First-principles data

3C-CSi (#216), Li_i diffusion, path: the lowest for long-range travel, charge +1
functional: PBEsol
remark: not checked against measurements
lowest principal value of the saddle's elastic dipole less the ground state's orientation average (positive if it expands the crystal): -3.8 eV
middle principal value of the saddle's elastic dipole less the ground state's orientation average (positive if it expands the crystal): 5.2 eV
highest principal value of the saddle's elastic dipole less the ground state's orientation average (positive if it expands the crystal): 5.2 eV

ferroelectric orthorhombic HfO2, Si_i diffusion, path: the lowest for long-range travel along one line, charge 0
functional: HSE06
remark: a rival form or path lies close; not checked against measurements
lowest principal value of the saddle's elastic dipole less the ground state's orientation average (positive if it expands the crystal): 6.3 eV
middle principal value of the saddle's elastic dipole less the ground state's orientation average (positive if it expands the crystal): 13.8 eV
highest principal value of the saddle's elastic dipole less the ground state's orientation average (positive if it expands the crystal): 22.8 eV